DFT results

[PBEsol on rescaled r2SCAN geometries] NiSi (nickel monosilicide) (Pnma), unsupported (001) film with a thickness of 0.56 nm, made, [100] transport at 300 K, 8 atomic layers, two Si-terminated surfaces with an as-cut outer Si–Ni interlayer distance of 0.59 Å (remark: not checked against measurements; a slightly lower magnetic state may exist): G_ball/W = 4.88 G₀/nm, area-specific ballistic conductance G_bal/A = 0.680 ×10¹⁵ S/m², conductance per unit cross section relative to bulk in the ballistic limit = 1.04, conductivity relative to bulk at the same constant relaxation time = 0.579
[RPBE on rescaled r2SCAN geometries] Mo (molybdenum) (Im-3m), unsupported (110) film with a thickness of 0.67 nm, made, slab of 3 atomic layers, ordered F adlayer (7.1 atoms/nm²) on the top surface, 300 K, transport along [001] (remark: not checked against measurements): G_ball/W (ΔEF = -0.2 eV) = 10.7 G₀/nm, G_ball/W (ΔEF = -0.1 eV) = 9.44 G₀/nm, G_ball/W (ΔEF = +0.1 eV) = 9.41 G₀/nm, G_ball/W (ΔEF = +0.2 eV) = 10.5 G₀/nm
[DFT-r2SCAN] AlIr (Pm-3m), unsupported (110) film with a thickness of 1.06 nm, made, slab of 5 atomic layers, ordered O adlayer (7.9 atoms/nm²) on the top surface, 300 K, transport along [1-10] (remark: not checked against measurements): G_ball/W (ΔEF = -0.2 eV) = 3.93 G₀/nm, G_ball/W (ΔEF = -0.1 eV) = 4.03 G₀/nm, G_ball/W (ΔEF = +0.1 eV) = 3.85 G₀/nm, G_ball/W (ΔEF = +0.2 eV) = 3.75 G₀/nm
[RPBE on rescaled r2SCAN geometries] RhAl (rhodium aluminide) (Pm-3m), unsupported (110) film with a thickness of 0.63 nm, made, slab of 3 atomic layers, ordered Cl adlayer (8 atoms/nm²) on the top surface, 300 K, transport along [001] (remark: not checked against measurements; the adsorbed atoms are so close that they probably repel and overlap): G_ball/W (ΔEF = -0.2 eV) = 5.22 G₀/nm, G_ball/W (ΔEF = -0.1 eV) = 5.42 G₀/nm, G_ball/W (ΔEF = +0.1 eV) = 5.90 G₀/nm, G_ball/W (ΔEF = +0.2 eV) = 5.60 G₀/nm
[PBEsol on rescaled r2SCAN geometries] Ir (iridium) (Fm-3m), unsupported (111) film with a thickness of 1.11 nm, made, slab of 5 atomic layers, ordered Cl adlayer (7.8 atoms/nm²) on the top surface, 300 K, transport along [1-21] (remark: not checked against measurements; the adsorbed atoms are so close that they probably repel and overlap): G_ball/W (ΔEF = -0.2 eV) = 21.9 G₀/nm, G_ball/W (ΔEF = -0.1 eV) = 22.6 G₀/nm, G_ball/W (ΔEF = +0.1 eV) = 20.4 G₀/nm, G_ball/W (ΔEF = +0.2 eV) = 21.1 G₀/nm
[DFT-r2SCAN] Ta (Im-3m), free-standing 0.47 nm thick (110) film, 2 atomic layers, 300 K, current along [1-1-1] (remark: not checked against measurements): G_ball/W = 10.5 G₀/nm, area-specific ballistic conductance G_bal/A = 1.73 ×10¹⁵ S/m², conductance per unit cross section relative to bulk in the ballistic limit = 1.02, conductivity relative to bulk at the same constant relaxation time = 0.876
[RPBE on rescaled r2SCAN geometries] CoSi2 (cobalt disilicide) (Fm-3m), unsupported (111) film with a thickness of 1.84 nm, made, atomic layers: 18, termination: Si on Co (both surfaces), as-cut outer layer spacing: 0.77 Å, adsorbate: F (ordered, top surface), coverage: 8.2 atoms/nm², temperature: 300 K, current direction: [10-1] (remark: not checked against measurements; partly reconstructed from the ideal cut): G_ball/W (ΔEF = -0.2 eV) = 17.5 G₀/nm, G_ball/W (ΔEF = -0.1 eV) = 16.9 G₀/nm, G_ball/W (ΔEF = +0.1 eV) = 15.3 G₀/nm, G_ball/W (ΔEF = +0.2 eV) = 14.0 G₀/nm
[DFT-r2SCAN] RuAl (ruthenium aluminide) (Pm-3m), unsupported (110) film with a thickness of 0.42 nm, made, 2 ML, T = 300 K, I ∥ [001] (remark: not checked against measurements): G_ball/W (ΔEF = -0.2 eV) = 5.49 G₀/nm, G_ball/W (ΔEF = -0.1 eV) = 5.43 G₀/nm, G_ball/W (ΔEF = +0.1 eV) = 4.63 G₀/nm, G_ball/W (ΔEF = +0.2 eV) = 4.38 G₀/nm
[r2SCAN on rescaled PBEsol geometries] CoAl (cobalt aluminide) (Pm-3m), unsupported (110) film with a thickness of 1.2 nm, made, slab of 6 atomic layers, ordered F adlayer (8.9 atoms/nm²) on the top surface, 300 K, transport along [1-10] (remark: not checked against measurements): G_ball/W (ΔEF = -0.2 eV) = 6.69 G₀/nm, G_ball/W (ΔEF = -0.1 eV) = 6.41 G₀/nm, G_ball/W (ΔEF = +0.1 eV) = 4.48 G₀/nm, G_ball/W (ΔEF = +0.2 eV) = 4.45 G₀/nm
[DFT-r2SCAN] NiAl (nickel monoaluminide) (Pm-3m), unsupported (110) film with a thickness of 3.04 nm, made, 15 ML, T = 300 K, I ∥ [1-10] (remark: not checked against measurements): G_ball/W (ΔEF = -0.2 eV) = 34.6 G₀/nm, G_ball/W (ΔEF = -0.1 eV) = 35.3 G₀/nm, G_ball/W (ΔEF = +0.1 eV) = 34.5 G₀/nm, G_ball/W (ΔEF = +0.2 eV) = 35.2 G₀/nm
[PBEsol + non-self-consistent spin-orbit coupling on rescaled r2SCAN geometries] NbAs (niobium arsenide) (I41md), unsupported (001) film with a thickness of 1.18 nm, made, 8-atomic-layer asymmetric slab, ordered Cl adsorption on the Nb-terminated top side at 8.3 × 10¹⁴ atoms/cm², 300 K, conduction along the low-conductance in-plane <100> axis (remark: not checked against measurements): G_ball/W (ΔEF = -0.2 eV) = 4.97 G₀/nm, G_ball/W (ΔEF = -0.1 eV) = 4.32 G₀/nm, G_ball/W (ΔEF = +0.1 eV) = 3.23 G₀/nm, G_ball/W (ΔEF = +0.2 eV) = 2.02 G₀/nm
[RPBE on rescaled r2SCAN geometries] TaP (tantalum phosphide) (I41md), unsupported (001) film with a thickness of 2.28 nm, made, asymmetric slab of 16 atomic layers, Ta-terminated top surface, T = 300 K, transport along the lower-conductivity in-plane <100> direction (remark: not checked against measurements; functionals differ widely on its moments): G_ball/W = 8.06 G₀/nm, area-specific ballistic conductance G_bal/A = 0.272 ×10¹⁵ S/m², conductance per unit cross section relative to bulk in the ballistic limit = 5.40, conductivity relative to bulk at the same constant relaxation time = 3.81, percentage of ballistic conductance carried by majority-spin electrons = 55 %
[PBEsol on rescaled r2SCAN geometries] TaN (P-6m2), free-standing 0.73 nm thick (11-20) film, 5 atomic layers, 300 K, current along [0001] (remark: not checked against measurements; functionals differ widely on its moments): G_ball/W (ΔEF = -0.2 eV) = 6.08 G₀/nm, G_ball/W (ΔEF = -0.1 eV) = 6.72 G₀/nm, G_ball/W (ΔEF = +0.1 eV) = 5.95 G₀/nm, G_ball/W (ΔEF = +0.2 eV) = 6.55 G₀/nm
[RPBE on rescaled r2SCAN geometries] Rh (rhodium metal) (Fm-3m), unsupported (110) film with a thickness of 1.21 nm, made, slab of 9 atomic layers, ordered O adlayer (9.8 atoms/nm²) on the top surface, 300 K, transport along [001] (remark: not checked against measurements; functionals differ widely on its moments): G_ball/W (ΔEF = -0.2 eV) = 17.0 G₀/nm, G_ball/W (ΔEF = -0.1 eV) = 17.6 G₀/nm, G_ball/W (ΔEF = +0.1 eV) = 19.3 G₀/nm, G_ball/W (ΔEF = +0.2 eV) = 20.8 G₀/nm
[PBEsol on rescaled r2SCAN geometries] Cu (copper) (Fm-3m), unsupported (111) film with a thickness of 1.24 nm, made, slab of 6 atomic layers, ordered N adlayer (9 atoms/nm²) on the top surface, 300 K, transport along [10-1] (remark: not checked against measurements): G_ball/W = 11.7 G₀/nm, area-specific ballistic conductance G_bal/A = 0.734 ×10¹⁵ S/m², conductance per unit cross section relative to bulk in the ballistic limit = 0.621, conductivity relative to bulk at the same constant relaxation time = 0.388, ballistic conductance normalized to the clean-film value in the same crystallographic direction = 0.603
[DFT-r2SCAN] CuAl2 (copper dialuminide) (I4/mcm), unsupported (110) film with a thickness of 0.99 nm, made, ordered oxygen adsorption at 4.9 atoms/nm² on the upper face of a slab of 9 atomic planes, each side ending in Al initially 1.35 Å from the Al plane beneath, conduction along [001] at 300 K (remark: not checked against measurements): G_ball/W = 7.25 G₀/nm, area-specific ballistic conductance G_bal/A = 0.568 ×10¹⁵ S/m², conductance per unit cross section relative to bulk in the ballistic limit = 0.509, conductivity relative to bulk at the same constant relaxation time = 0.314, ballistic conductance normalized to the clean-film value in the same crystallographic direction = 0.622